{"formula": "α-cristobalite SiO2(101) surface with 4.9 single silanol groups per nm²", "case": "band of the bend of OH bonded to Si (mixed with the Si-O stretch of OH bonded to Si; the 2nd highest in wavenumber of 3 such; one mode per cell) at the reacting site after the step O-H* + SiPh(OMe)3 → O-SiPh(OMe)2* + MeOH, 1.6 nm² cell", "xc": "r2SCAN+rVV10", "remark": "not checked against measurements; the product may have lower forms", "infrared intensity (per cell, field normal to the surface) [km/mol]": 160}
{"formula": "the reaction CHNH* → CH* + NH* on Al-terminated NiAl(100)", "xc": "harmonic transition-state theory on optB88-vdW//rev-vdW-DF2", "remark": "the same calculation in rev-vdW-DF2 missed its lab check on barriers", "log10 of the forward rate constant in s⁻¹ (200 °C)": 3.3, "log10 of the forward rate constant in s⁻¹ (300 °C)": 5.1, "log10 of the forward rate constant in s⁻¹ (400 °C)": 6.4, "log10 of the backward rate constant in s⁻¹ (300 °C, per site at unit coverages)": 2.0}
{"formula": "amorphous oxide of Ga and Zn in the atomic ratio 5:1", "case": "Ga atom (bonded to 4 O; 3.32 Å from the defect) at an O vacancy holding one H (charge +1; as H on metal; the missing O was bonded to 3 Ga; nearest metals Ga at 1.7 Å, Ga at 1.8 Å, Ga at 2.6 Å, Ga at 3.3 Å and Ga at 3.4 Å)", "xc": "HSE06 on r2SCAN geometries", "remark": "such values missed their lab check; a learned potential made the glass; includes a lasting rearrangement of the glass", "quadrupole coupling C_Q of ⁷¹Ga [MHz]": 26.8}
{"formula": "ruthenium monosilicide", "sg": "Pm-3m", "case": "Ga dissolved, rich limits set by the pure elements or spontaneous vacancies, ignoring other compounds", "xc": "PBEsol on r2SCAN geometries", "remark": "the same calculation in r2SCAN missed its lab check; may not be converged with the cell's size; this route is in doubt", "equilibrium activation energy of diffusion by Ru vacancies, from its most stable site (Ru-rich) [eV]": 8.85, "equilibrium activation energy of diffusion by Si vacancies, from its most stable site (Ru-rich) [eV]": 1.99, "equilibrium activation energy of diffusion by Ru vacancies, from its most stable site (Si-rich) [eV]": 6.08, "equilibrium activation energy of diffusion by Si vacancies, from its most stable site (Si-rich) [eV]": 2.91}
{"formula": "dissociation of adsorbed ZnF2 into adsorbed ZnF and F on Pt(111)", "xc": "rev-vdW-DF2", "Zn-F distance in the transition state (breaking bond) [Å]": 3.70, "magnitude of the transition state's imaginary frequency (rigid slab) [cm-1]": 37, "net Bader charge on the adsorbate in the transition state [e]": -0.27, "zero-point correction to the forward barrier [eV]": 0.00}
{"formula": "gaseous RhCp(CO)(thf)⁻", "case": "doublet, in loosely held pieces, anion of: carbonyl(cyclopentadienyl)(tetrahydrofuran)rhodium", "xc": "ωB97X-D3(BJ)", "zero-point energy [eV]": 5.698}
{"formula": "amorphous 5:1:6 indium-gallium-zinc oxide", "case": "O atom (bonded to 2 In and 2 Zn at 2.04 to 2.24 Å), defect-free, quenched sample 5", "xc": "r2SCAN with semicore states", "remark": "such values missed their lab check; a learned potential made the glass", "quadrupole coupling C_Q of ¹⁷O [MHz]": -2.36}
{"formula": "Ru substituting for Ni at the coincidence interface of NiAl(110) with Ru(0001)", "case": "one solute atom per 0.93 nm², matched at 8:15 surface cells, rotated by 30°, Ru strained by -0.2% and -2.2%", "xc": "PBEsol", "remark": "not checked against measurements; an idealized interface, with no sites tried inside the Ru", "segregation energy from a substitutional site in bulk NiAl (negative if bound) (most stable site) [eV]": -0.11}
{"formula": "(010)-oriented β-Ga2O3 with a hydroxylated surface, 5.8 terminal and 5.8 bridge-bonded OH per nm²", "case": "reaction O-H* + SnMe(NMe2)3 → O-SnMe(NMe2)2* + HNMe2 (first ligand exchange), 1.37 nm² cell", "xc": "rev-vdW-DF2//r2SCAN+rVV10", "remark": "r2SCAN+rVV10 missed its lab check on barriers; a barrierless path may exist; the path ends above the lowest product, and the step's own rise may be far lower", "overall barrier (largest rise from any state to a later one, desorption included) [eV]": 0.89}
{"formula": "AlOs", "sg": "Pm-3m", "case": "freestanding 0.43-nm-thick (111)-oriented thin film, 5 atomic layers, both faces Al-terminated", "xc": "PBEsol on rescaled r2SCAN geometries", "remark": "functionals differ widely on its moments", "density of states at the Fermi level [states/(eV atom)]": 0.846}
{"formula": "hydrogenated amorphous silicon, with 10% H (modelled as H12Si108)", "case": "reaction Si-H + HBr → Si-Br + H2 of one molecule with one Si-H bond, at one 1.5 Å bond picked as typical, with the attacked Si bonded to H at 1.50, Si at 2.38, Si at 2.39 and Si at 2.41 Å, and the leaving H to 1 Si", "xc": "transition-state theory on r2SCAN+rVV10", "remark": "not checked against measurements; a learned potential made the glass; no tunnelling or back reaction", "log10 of the prefactor in s⁻¹ (including the zero-point term, 25 °C)": 13.0, "log10 of the rate constant in s⁻¹ (once the molecule is beside the bond, 400 °C)": 12.0, "log10 of the prefactor in s⁻¹ (including the zero-point term, 400 °C)": 13.2, "log10 of the rate constant in s⁻¹ (once the molecule is beside the bond, 900 °C)": 12.6, "log10 of the prefactor in s⁻¹ (including the zero-point term, 900 °C)": 13.3}
{"formula": "O vacancy with added NH near the interface of SiO2 on the polar faces of 4H-SiC", "case": "0.7 Å into the amorphous SiO2 from interface 2, the C face, (000-1), of 4H-SiC against SiO2", "xc": "HSE06", "remark": "one site in one model; the defect moves or rebonds away from this site; its rebonding leaves an atom further out short of a bond; not checked against measurements", "binding energy (positive if bound) relative to a free NH radical (charge -2 before and after) [eV]": 4.74}
{"formula": "diamond cubic elemental silicon", "sg": "Fd-3m", "case": "substitutional selenium complexed with interstitial oxygen, charge +1, spin 1/2, about Cs symmetry, nucleus: Si with 4 Si at 2.35 to 2.36 Å, 3.7 Å from the atom with the most spin, mean of 2 alike", "xc": "DD-PBE0 on HSE06 geometries", "remark": "probably depends on the cell's size; the isotropic part lacks core polarization", "isotropic ²⁹Si hyperfine coupling a [MHz]": -18.3, "axial ²⁹Si hyperfine coupling b (A∥ = a + 2b) [MHz]": -0.87}
{"formula": "shorted FeCAP made of (001)-oriented Pca21 ZrO2 and (111)-oriented, zirconium-terminated ZrN electrodes", "case": "8 cation planes thick, rock-salt ZrN strained to fit the film, abrupt single-domain model, polarization counted from cubic fluorite", "xc": "LDA on r2SCAN+rVV10 geometries", "remark": "the same calculation in r2SCAN+rVV10 missed its lab check; the electrode is strained by up to 6.2%; a band edge is near the Fermi level in r2SCAN+rVV10, so carriers may spill into the film; electrons in the film probably pin an interface's barrier; includes any change in the interface's bonding", "change in the electron barrier on polarization switching (pointing away from the electrode minus toward it) [eV]": 0.47}
{"formula": "a-TiSi2O6", "case": "reaction Si-O + H2O → Si-OH + H-O of one molecule with one Si-O bond, at one 1.66 Å bond picked for a low transition state, with the attacked Si bonded to 4 O, and the leaving O to 1 Si and 1 Ti at an angle of 142° to the bond", "xc": "rev-vdW-DF2 on r2SCAN+rVV10 geometries", "remark": "barely checked against measurements; a learned potential made the glass; other bonds change too; probably about 0.2 eV too low, to judge by coupled cluster on molecules; the search is unsure in glasses with a metal; counted from a lower form of the glass", "transition-state energy (relative to the free gas and the empty glass) [eV]": 0.06}
{"formula": "interstitial H near the Ge(001)/HfO2 interface", "case": "2.3 Å into the Ge from interface 2, the lower (001) face of Ge against HfO2, bonded to 2 Ge at charge +1, bonded to 1 Ge at charge -1", "xc": "HSE06", "remark": "one site in one model", "net spin moment (charge state 0) [μB]": 1, "length of the H atom's shortest bond, to Ge (charge state 0) [Å]": 1.693, "intrinsic atomic orbital (IAO) charge of the H atom (charge state 0) [e]": -0.06, "largest Hirshfeld spin of one atom, on Ge (charge state 0) [μB]": 0.26}